We ran transition-state theory on ωB97M-V//r2SCAN+rVV10 with a CCSD(T) cluster correction on the etch step (*O)2SiF(OH) + H2O(g) → (*O)SiF(OH)2 + *OH (H2O breaking the Si-O back bond) on a-SiO2, surface OH number density = 4.1 per nm² (bonded neighbors of one Si in the initial state: F (1.59 Å), O (1.59 Å), O (1.61 Å), O (1.63 Å), lateral cell area 1.45 nm²) (remark: r2SCAN+rVV10 missed its lab check on barriers; one patch of a glass that a learned potential made; one site of one small amorphous model; the reference surface relaxed to a lower form; the surface is metastable, as it has a lower form) and found that its log10 of the rate of passing over the activation barrier in s⁻¹ per available site, gas reactant at 1 Torr, 250 °C is -6.2, its log10 of the rate of passing over the activation barrier in s⁻¹ per available site, gas reactant at 1 Torr, 600 °C is -2.9, its log10 k (k in s⁻¹) at 25 °C, starting from the adsorbed state is -13.4, its log10 k (k in s⁻¹) at 250 °C, starting from the adsorbed state is -2.6 and its log10 k (k in s⁻¹) at 600 °C, starting from the adsorbed state is 3.2.

We ran HSE06 ΔSCF on r2SCAN+rVV10 geometries on a surface Hf atom (bonded to 6 O; 1.2 Å below the surface's top heavy atom; one of 4 alike) of hydroxylated monoclinic HfO2(001) surface (7.6 bridging OH/nm²) (remark: its lab check passed, but had no case like this; less sure for a transition metal in a compound) and found that its binding energy offset of the hafnium 4f7/2 photoemission peak from the substrate's own peak is -0.01 eV.

When a neutral Cr atom interacting with a neutral Fe atom in vacuum (lowest electronic state found, unrestricted calculation) is calculated with scalar-relativistic r2SCAN, the net number of unpaired electrons at 1.3 Å is 2, the net number of unpaired electrons at 1.4 Å is 2 and the net number of unpaired electrons at 1.5 Å is 2.

When InGaZnO4 (space group R3m) doped with 1.4×10²¹ cm⁻³ Hf on 11.1% of the In sites (gallium and zinc occupying different crystal layers, neutral dopant superlattice, r2SCAN cell parameters of the undoped host, site symmetry m (Cs), SOC excluded) is calculated with LAK on r2SCAN geometries (remark: not checked against measurements; another form is close in energy, and other methods may prefer it), the Fermi energy measured from the bottom of the conduction band in the dopant-free host with as many added electrons and a uniform neutralizing background is 1.312 eV.

When a substitutional sodium impurity at the zinc site in GaInO4Zn (space group R3m, no. 160) (modeled as ordered, 1 x 10^20 defects per cm^3 of charge -1, ignoring phonon scattering by free carriers, mean over all directions) is calculated with r2SCAN + T-matrix and Boltzmann transport (remark: this method missed its lab check on dopants that give free carriers; the defect's scattering is probably a little low; the change in the bonds probably reaches beyond the atoms calculated; the real, disordered material conducts heat much less well), the kL (T = 300 K, boundary scattering length 20 nm) is 5.39 W m⁻¹ K⁻¹, the kL (T = 300 K, boundary scattering length 100 nm) is 9.50 W m⁻¹ K⁻¹ and the kL (T = 300 K, boundary scattering length 1000 nm) is 16.1 W m⁻¹ K⁻¹.

We ran ωB97M-V//r2SCAN+rVV10 on the etch step (*Si)SiCl3 + HCl(g) → *SiH + SiCl4(g) (HCl breaking the last Si-Si back bond; once the site has reacted with 2 HCl) on Si(111) with one H bonded to every outermost Si atom (1.15 nm² supercell) (remark: not checked against measurements; a better way to the gas may need less; other bonds change too; the product probably lies well above its usual form) and found that its energy to desorb the gaseous product is 0.41 eV.

When an ordered monolayer of the sulfonic acid C12H26O3S (R-SO3H → RSO3* + ½ H2, R = dodecyl) on (110) face of bare molybdenum (areal density 4.77 nm⁻², 1-molecule supercell) is calculated with rev-vdW-DF2 (remark: this kind of calculation missed its lab check; such changes were mostly too negative), the change in work function after coating (Δφ) is -3.09 eV.

When wurtzite GaN with hafnium substituted on 6.25% of cation sites and a compensating cation-vacancy concentration of 2.08% of cation sites (no applied stress, one SQS realization with cell contents Ga44Hf3N48) is calculated with r²SCAN (remark: the same calculation in r2SCAN+rVV10 missed its lab check), the εxx^∞ (x ⊥ c) is 5.49 and the εzz^∞ (z ∥ c) is 5.65.

We ran PBE0-D3(BJ)//ωB97X-D3(BJ) on the gas-phase ion-pair formation e⁻ + GeMe2I2 → GeMeI2⁻ + CH3⁺ + e⁻ (remark: not checked against measurements) and found that its thermochemical reaction threshold ΔE(0 K) is 10.11 eV.

When the gas-phase reaction SiBr3N(CH3)2 → SiBr2N(CH3)2 + Br is calculated with ωB97M-V//PBE0-D3(BJ) (remark: not checked against measurements), the enthalpy change for the reaction at 298 K is 373.4 kJ/mol.

We ran optB88-vdW//rev-vdW-DF2 on a (111)-oriented RhSi surface (space group Pnma, no. 62) (outer planes as cut: Rh/Si/Rh/Si at depths of 0.0/0.8/1.0/1.1 Å, axes: 5.6 × 3.1 × 6.4 Å) (remark: not checked against measurements) and found that its work function Φ is 4.79 eV.

We ran HSE on an O vacancy near the interface of amorphous HfO2 on amorphous InGaZn4O7 (0.2 Å into the amorphous HfO2 from interface 1, total charge 0, reaction: the O vacancy + H2 → 2 H on its cations) (remark: one path at one site in one model; not checked against measurements) and found that its IS energy referenced to the separated reactants, neutral site and gas-phase H2 is 0.60 eV and its final-state energy relative to the isolated neutral site and gas-phase H2 is -0.98 eV.

We ran rev-vdW-DF2//r2SCAN+rVV10 on the reaction Ru(tmm)(CO)3 → Ru(tmm)(CO)2* + CO* (Ru(tmm)(CO)3 = tricarbonyl(trimethylenemethane)ruthenium) at a full inhibitor layer of butanethiol (bound by BuSH → C4H9S* + H*; 5.1 per nm²) on bare TiSi2 (C54) (001) (surface cell area 1.57 nm²) (remark: not checked against measurements; a surface atom is drawn up, over an unknown barrier; from a constrained structure, not a true saddle; other bonds change too; the slab has a lower form) and found that its TS energy relative to separated reactants is 3.61 eV, its activation barrier from the adsorbed state is 3.94 eV and its inhibitor-induced shift in transition-state energy (inhibited minus uninhibited surface, each at its best site) is 5.87 eV.

When an excess Ru atom dissolved in OSG (SiCOH) with 1 methyl : 3 Si (q = +1, average of the lowest-energy sites of the cells) is calculated with r²SCAN (remark: the glass is a bond-switching model), the net Bader charge of Ru is 0.78 e and the total magnetic moment is 3 μ_B.

We ran DD-PBE0 on HSE06 geometries on Ni on Ga's site in β-Ga2O3 (space group C2/m) (charge 0, spin 1/2, on the Ga site with 6 O at a mean 2.00 Å, about C1 symmetry, nucleus: O with 3 Ga at 1.85 to 2.03 Å and 1 Ni at 2.12 Å, 2.12 Å from the atom with the most spin) and found that its isotropic part of the ¹⁷O hyperfine tensor is -49.0 MHz, its oxygen-17 anisotropic hyperfine constant b, defined by A∥ = a + 2b is -12.6 MHz, its ¹⁷O NQCC is -2.59 MHz and its N↑ − N↓ in the atom's Voronoi cell is 0.070 electrons.

We ran r²SCAN on an In atom (bonded to 6 O at 2.06 to 2.43 Å) (the lower in coupling of 2 such) in amorphous 4:1:1 indium-gallium-zinc oxide (quenched structure 3, no defects) (remark: such values missed their lab check, which had only other elements; a learned potential made the glass) and found that its C_Q(¹¹⁵In) is -255 MHz and its asymmetry ηQ of the quadrupole coupling tensor is 0.21.